Simulation summary

1. TaHfSi2 (R-3m, No. 166): MACE-MPA-0 (machine-learned potential) shear modulus (VRH average) 67.64 GPa, Hill-averaged Young's modulus 171.6 GPa, second-order elastic constant C11 206.1 GPa, second-order elastic constant C12 56.89 GPa, second-order elastic constant C13 100.4 GPa, second-order elastic constant C33 183.9 GPa
2. BAlSb2 (R3m), Zn substituting for B, 1 in 7: r2SCAN+SOC D(E) averaged from about 0.4 eV below to about 0.4 eV above EF 0.113 states/eV per atom